Computed values

α-Al₂O₃, Tc at the Al position (Tc_Al), μ_tot(q = -1) = 1 μB, μ_tot(q = -2) = 0 μB by DD-r²SCAN (remark: a lower electronic state was found; such values missed their lab check) → relaxation energy (charge -1, from the geometry of charge -2) 1.33 eV, Huang Rhys factor (charge -1, from the geometry of charge -2) 20, effective phonon energy (charge -1, along the -1/-2 configuration coordinate) 58 meV, relaxation energy (charge -2, from the geometry of charge -1) 1.25 eV, Huang Rhys factor (charge -2, from the geometry of charge -1) 19, effective phonon energy (charge -2, along the -1/-2 configuration coordinate) 56 meV
3C-SiC (space group F-43m), Mn on Si's site, net spin 2 μB at charge +1 and 3 μB at charge 0 by r2SCAN meta-GGA (remark: such values missed their lab check) → relaxation energy (charge +1, from the geometry of charge 0) 0.34 eV, Huang Rhys factor (charge +1, from the geometry of charge 0) 5.0, effective phonon energy (charge +1, along the +1/0 configuration coordinate) 61 meV, relaxation energy (charge 0, from the geometry of charge +1) 0.36 eV, Huang Rhys factor (charge 0, from the geometry of charge +1) 5.0, effective phonon energy (charge 0, along the +1/0 configuration coordinate) 63 meV
c-Si, C-N pair (C_Si–Nᵢ), μ_tot(q = 0) = 1 μB, μ_tot(q = -1) = 0 μB by HISS (remark: such values missed their lab check) → relaxation energy (charge 0, from the geometry of charge -1) 0.20 eV, Huang Rhys factor (charge 0, from the geometry of charge -1) 6.5, effective phonon energy (charge 0, along the 0/-1 configuration coordinate) 31 meV, relaxation energy (charge -1, from the geometry of charge 0) 0.18 eV, Huang Rhys factor (charge -1, from the geometry of charge 0) 5.3, effective phonon energy (charge -1, along the 0/-1 configuration coordinate) 34 meV
monoclinic HfO2 (space group P21/c), La on Hf's site next to interstitial Cu, net spin 0 μB at charge 0 and 1 μB at charge -1, in a metastable form at charge 0 by HISS (remark: one charge is never the lowest (negative U); such values missed their lab check) → relaxation energy (charge 0, from the geometry of charge -1) 1.40 eV, Huang Rhys factor (charge 0, from the geometry of charge -1) 36, effective phonon energy (charge 0, along the 0/-1 configuration coordinate) 34 meV, effective phonon energy (charge -1, along the 0/-1 configuration coordinate) 30 meV
beta-Si3N4 (space group P63/m), C on Si's site next to Hf on Si's site, net spin 0 μB at charge -2 and 1 μB at charge -3 by DD-r²SCAN (remark: it has rearranged away from the named sites; such values missed their lab check) → relaxation energy (charge -2, from the geometry of charge -3) 0.97 eV, Huang Rhys factor (charge -2, from the geometry of charge -3) 14, effective phonon energy (charge -2, along the -2/-3 configuration coordinate) 64 meV, relaxation energy (charge -3, from the geometry of charge -2) 0.90 eV, Huang Rhys factor (charge -3, from the geometry of charge -2) 13, effective phonon energy (charge -3, along the -2/-3 configuration coordinate) 63 meV
α-quartz SiO2 (space group P3221), Mg on Si's site next to a vacancy of O, net spin 1 μB at charge +1 and 0 μB at charge 0 by HSE06 hybrid DFT (remark: such values missed their lab check) → relaxation energy (charge +1, from the geometry of charge 0) 0.89 eV, Huang Rhys factor (charge +1, from the geometry of charge 0) 20, effective phonon energy (charge +1, along the +1/0 configuration coordinate) 32 meV, relaxation energy (charge 0, from the geometry of charge +1) 1.45 eV, Huang Rhys factor (charge 0, from the geometry of charge +1) 30, effective phonon energy (charge 0, along the +1/0 configuration coordinate) 41 meV
InGaZnO4 (space group P2/m), Sn on Ga's site next to interstitial F, with its cations ordered, net spin 1 μB at charge +1 and 0 μB at charge 0 by DD-r²SCAN (remark: from an extrapolated curve; such values missed their lab check) → relaxation energy (charge +1, from the geometry of charge 0) 1.39 eV
HfZrO4 (space group Pc), interstitial O, net spin 0 μB at charge +2 and 1 μB at charge +1, in a metastable form at charge +2 by r2SCAN meta-GGA (remark: one charge is never the lowest (negative U); one charge would lose its carrier to a band; from an extrapolated curve; such values missed their lab check) → relaxation energy (charge +2, from the geometry of charge +1) 1.02 eV
bixbyite In2O3 (space group Ia-3), Na on In's site, on the In site with 6 O neighbours at a mean 2.18 Å, net spin 1 μB at charge -1 and 0 μB at charge -2 by HSE06 hybrid DFT (remark: one charge is never the lowest (negative U); from an extrapolated curve; such values missed their lab check) → relaxation energy (charge -1, from the geometry of charge -2) 0.84 eV, Huang Rhys factor (charge -1, from the geometry of charge -2) 28
wurtzite GaN (space group P6₃mc), Fe-Sn pair (Fe_Ga–Sn_Ga), μ_tot(q = +1) = 5 μB, μ_tot(q = 0) = 4 μB, q = 0 in a metastable atomic configuration by HISS (remark: such values missed their lab check) → relaxation energy (charge +1, from the geometry of charge 0) 0.63 eV, Huang Rhys factor (charge +1, from the geometry of charge 0) 8.6, effective phonon energy (charge +1, along the +1/0 configuration coordinate) 69 meV, relaxation energy (charge 0, from the geometry of charge +1) 0.60 eV, Huang Rhys factor (charge 0, from the geometry of charge +1) 8.7, effective phonon energy (charge 0, along the +1/0 configuration coordinate) 64 meV
β-Ga₂O₃, K at the Ga position (K_Ga), 6-coordinate Ga site, mean Ga–O bond length 2.00 Å, spin-only moments 1 μB (charge -1) and 0 μB (charge -2) by DD-r²SCAN (remark: one charge is never the lowest (negative U); such values missed their lab check) → relaxation energy (charge -1, from the geometry of charge -2) 1.24 eV, Huang Rhys factor (charge -1, from the geometry of charge -2) 32, effective phonon energy (charge -1, along the -1/-2 configuration coordinate) 33 meV, relaxation energy (charge -2, from the geometry of charge -1) 1.37 eV, Huang Rhys factor (charge -2, from the geometry of charge -1) 30, effective phonon energy (charge -2, along the -1/-2 configuration coordinate) 40 meV
monoclinic ZrO₂ (space group P2₁/c), C at the O position (C_O), O site, CN = 3 (Zr), d_avg = 2.09 Å, M = 1 μB (q = +1), 0 μB (q = 0), metastable at q = 0 by r2SCAN meta-GGA (remark: one charge is never the lowest (negative U); such values missed their lab check) → relaxation energy (charge +1, from the geometry of charge 0) 1.01 eV, Huang Rhys factor (charge +1, from the geometry of charge 0) 21, effective phonon energy (charge +1, along the +1/0 configuration coordinate) 42 meV, relaxation energy (charge 0, from the geometry of charge +1) 0.95 eV, Huang Rhys factor (charge 0, from the geometry of charge +1) 19, effective phonon energy (charge 0, along the +1/0 configuration coordinate) 41 meV
C-type Y₂O₃, Ge at the Y position (Ge_Y), Y site, CN = 6 (O), d_avg = 2.28 Å, M = 0 μB (q = -1), 1 μB (q = -2), metastable at q = -1 by HSE06 hybrid DFT (remark: such values missed their lab check) → relaxation energy (charge -1, from the geometry of charge -2) 1.52 eV
wurtzite AlN (space group P6₃mc), S at the N position (S_N), μ_tot(q = +1) = 0 μB, μ_tot(q = 0) = 1 μB by HSE06 hybrid DFT (remark: such values missed their lab check) → relaxation energy (charge +1, from the geometry of charge 0) 1.40 eV, Huang Rhys factor (charge +1, from the geometry of charge 0) 24, effective phonon energy (charge +1, along the +1/0 configuration coordinate) 53 meV, effective phonon energy (charge 0, along the +1/0 configuration coordinate) 54 meV, emission width at 0 K (hole capture at charge 0) 0.70 eV
rhombohedral LaAlO3 (space group R-3c), Fe on Al's site, net spin 3 μB at charge +2 and 2 μB at charge +1 by DD-r²SCAN (remark: the spin is unsure; a lower electronic state was found; such values missed their lab check) → relaxation energy (charge +2, from the geometry of charge +1) 0.73 eV, Huang Rhys factor (charge +2, from the geometry of charge +1) 14, effective phonon energy (charge +2, along the +2/+1 configuration coordinate) 40 meV, relaxation energy (charge +1, from the geometry of charge +2) 0.77 eV, Huang Rhys factor (charge +1, from the geometry of charge +2) 15, effective phonon energy (charge +1, along the +2/+1 configuration coordinate) 42 meV
zinc-blende GaAs, Be-vacancy pair (Be_Ga–Vac_As), μ_tot(q = -1) = 1 μB, μ_tot(q = -2) = 0 μB by r2SCAN meta-GGA (remark: one charge is never the lowest (negative U); the pair isn't bound at some charges; such values missed their lab check) → relaxation energy (charge -1, from the geometry of charge -2) 0.34 eV, relaxation energy (charge -2, from the geometry of charge -1) 0.46 eV